With r2SCAN+rVV10, we obtain for trigonal Ni2IrTe6 (space group P-31m) a layer thickness between outermost nuclei of 2.80 Å, a layer strain when freed of -3.5 %, a layer spacing in the crystal of 5.33 Å and a shortest contact between layers of 3.48 Å. With r2SCAN+rVV10, we obtain for monoclinic PdGeO4 (space group C2/m) a layer thickness between outermost nuclei of 1.96 Å, a layer spacing in the crystal of 4.39 Å and a shortest contact between layers of 2.97 Å. With r2SCAN+rVV10, we obtain for RbOsOBr4 (space group C2/m) a layer thickness between outermost nuclei of 3.59 Å, a layer spacing in the crystal of 6.14 Å and a shortest contact between layers of 3.58 Å. With r2SCAN+rVV10, we obtain for Ba2RhGe (space group R3m) a layer thickness between outermost nuclei of 4.07 Å, a layer spacing in the crystal of 8.74 Å and a shortest contact between layers of 5.04 Å. With r2SCAN+rVV10, we obtain for triclinic Co(C2H8N2)(C2O4) (space group P-1) a layer thickness between outermost nuclei of 2.67 Å, a layer spacing in the crystal of 4.08 Å and a shortest contact between layers of 2.11 Å. With r2SCAN+rVV10, we obtain for monoclinic SiSeS (space group P2_1/c) a layer thickness between outermost nuclei of 3.47 Å, a layer spacing in the crystal of 6.33 Å and a shortest contact between layers of 3.71 Å. With r2SCAN+rVV10, we obtain for monoclinic V2MoTe5Se (space group Cm) a layer thickness between outermost nuclei of 3.63 Å, a layer spacing in the crystal of 6.87 Å and a shortest contact between layers of 3.88 Å. Calculations on monoclinic Cd(HSO4)2 (space group P2_1/c) with r2SCAN+rVV10 yield a layer thickness between outermost nuclei of 5.68 Å, a layer spacing in the crystal of 6.39 Å and a shortest contact between layers of 1.56 Å. With r2SCAN+rVV10, we obtain for Zn2P2S6 (space group C2/m) a layer thickness between outermost nuclei of 3.20 Å, a layer strain when freed of 0.0 %, a layer spacing in the crystal of 6.46 Å and a shortest contact between layers of 3.78 Å. With r2SCAN+rVV10, we obtain for monoclinic NiV2Se6 (space group C2/m) a layer thickness between outermost nuclei of 3.66 Å, a layer spacing in the crystal of 6.13 Å and a shortest contact between layers of 3.50 Å. With r2SCAN+rVV10, we obtain for Cu2CrS4 (space group I-42m) a layer thickness between outermost nuclei of 2.56 Å, a layer strain when freed of 0.0 %, a layer spacing in the crystal of 4.97 Å and a shortest contact between layers of 3.56 Å. With r2SCAN+rVV10, we obtain for monoclinic Nb2NiTe6 (space group C2/m) a layer thickness between outermost nuclei of 4.09 Å, a layer spacing in the crystal of 6.79 Å and a shortest contact between layers of 3.77 Å. With r2SCAN+rVV10, we obtain for Sr2P (space group Cmce) a layer thickness between outermost nuclei of 3.15 Å, a layer spacing in the crystal of 7.47 Å and a shortest contact between layers of 4.88 Å. With r2SCAN+rVV10, we obtain for trigonal AgNb2Se4 (space group P3m1) a layer thickness between outermost nuclei of 10.93 Å, a layer strain when freed of 0.2 %, a layer spacing in the crystal of 14.08 Å and a shortest contact between layers of 3.72 Å. Calculations on InOCl (space group Pmmn) with r2SCAN+rVV10 yield a layer thickness between outermost nuclei of 5.60 Å, a layer spacing in the crystal of 8.06 Å and a shortest contact between layers of 3.66 Å. Calculations on trigonal SbSeF (space group P3m1) with r2SCAN+rVV10 yield a layer thickness between outermost nuclei of 2.49 Å, a layer strain when freed of -1.7 %, a layer spacing in the crystal of 4.70 Å and a shortest contact between layers of 3.29 Å.